First-principles data

When CrCoSi (Pnma, no. 62) is calculated with DFT-r2SCAN, the net magnetic moment is 0.00 μB/atom.
When Rb3Pa2NpTe6 (C2/m) is calculated with r2SCAN+rVV10, the net magnetic moment is 0.00 μB/atom.
We ran DFT-r2SCAN on CoSeS (Pmn2₁, no. 31) and found that its net magnetic moment is 0.33 μB/atom.
When C₁₆H₂₀Br₆N₆O₂Re (P1̄, no. 2) is calculated with r2SCAN+rVV10, the net magnetic moment is 0.06 μB/atom.
We ran DFT-r2SCAN on FePd₁₅Bi₄ (P4/mmm, no. 123) and found that its net magnetic moment is 0.20 μB/atom.
When V₃Mn₄Si (R3̄m, no. 166) is calculated with DFT-r2SCAN, the net magnetic moment is 0.62 μB/atom.
When Tl₂RuOF₅ (I4mm, no. 107) is calculated with DFT-r2SCAN, the net magnetic moment is 0.00 μB/atom.
We ran DFT-r2SCAN on V2Pt9Ga (P4/mmm) and found that its net magnetic moment is 0.00 μB/atom.
When NaTl₃Pa₂S₆ (C2/m, no. 12) is calculated with r2SCAN+rVV10, the net magnetic moment is 0.00 μB/atom.
When NaPuH2Br8 (P-1) is calculated with r2SCAN+rVV10, the net magnetic moment is 0.00 μB/atom.
We ran r2SCAN+rVV10 on Sr₂(O₂)Br₃ (C2/m, no. 12) and found that its net magnetic moment is 0.00 μB/atom.
We ran DFT-r2SCAN on Cu₁₀MgO₂(PO₄)₆ (P1̄, no. 2) and found that its net magnetic moment is 0.00 μB/atom.
We ran DFT-r2SCAN on Ag₇CuF₁₂ (R3̄, no. 148) and found that its net magnetic moment is 0.20 μB/atom.
We ran DFT-r2SCAN on CaFeBN (P4/nmm, no. 129) and found that its net magnetic moment is 0.49 μB/atom.
We ran r2SCAN+U on Mn3V2Si3O12 (P-1) and found that its net magnetic moment is 0.95 μB/atom.
We ran DFT-r2SCAN on V₃Rh₂Ir₃ (Immm, no. 71) and found that its net magnetic moment is 0.19 μB/atom.
We ran DFT-r2SCAN on Mn₄AuC₂As (P6̄m2, no. 187) and found that its net magnetic moment is 0.00 μB/atom.
We ran DFT-r2SCAN on NaAg₄F₇ (P1, no. 1) and found that its net magnetic moment is 0.00 μB/atom.
We ran DFT-r2SCAN on Ni₉SnSi₂ (P4/mmm, no. 123) and found that its net magnetic moment is 0.04 μB/atom.
When RbTcI₆ (C2/m, no. 12) is calculated with r2SCAN+rVV10, the net magnetic moment is 0.34 μB/atom.
We ran DFT-r2SCAN on MnIr₄Ga₃ (Pmmm, no. 47) and found that its net magnetic moment is 0.00 μB/atom.
When V2RhIr (P4/mmm) is calculated with DFT-r2SCAN, the net magnetic moment is 0.00 μB/atom.
We ran DFT-r2SCAN on MnFeRh4Ga2 (P4/mmm) and found that its net magnetic moment is 1.14 μB/atom.
When Pa₂NiBi₄ (P4̄m2, no. 115) is calculated with r2SCAN+rVV10, the net magnetic moment is 0.00 μB/atom.
We ran DFT-r2SCAN on gamma′-Fe₃PtN and found that its net magnetic moment is 1.75 μB/atom. Experimentally, it has a saturation moment per atom of 1.58 μB (fcc).
We ran DFT-r2SCAN on VFe₄Pd₅ (P4/mmm, no. 123) and found that its net magnetic moment is 0.00 μB/atom.
When GdPt2Sn (P63/mmc) is calculated with DFT-r2SCAN, the net magnetic moment is 1.80 μB/atom.
When Ba₂Ca₇ (P3̄1m, no. 162) is calculated with DFT-r2SCAN, the net magnetic moment is 0.00 μB/atom.
When Ti₆MnIr₅ (Cmmm, no. 65) is calculated with DFT-r2SCAN, the net magnetic moment is 0.00 μB/atom.
We ran r2SCAN+U on AcCo₂PaO₆ (R3̄, no. 148) and found that its net magnetic moment is 0.60 μB/atom.
When PbBi₂NpO₈ (Cmmm, no. 65) is calculated with DFT-r2SCAN, the net magnetic moment is 0.05 μB/atom.
When LiY₂PtO₆ (P2₁/c, no. 14) is calculated with DFT-r2SCAN, the net magnetic moment is 0.00 μB/atom.